DFT results

| Crystal | Symmetry | Method | Formation energy [eV per atom] |
|---|---|---|---|
| Br4 Ca1 Cs2 I2 Mg1 | I4/mmm, tetragonal | DFT (PBEsol) | -1.8 |
| Hg4 S1 Se2 Te1 | Pmm2, orthorhombic | r²SCAN+D3(BJ)-ATM | -0.2 |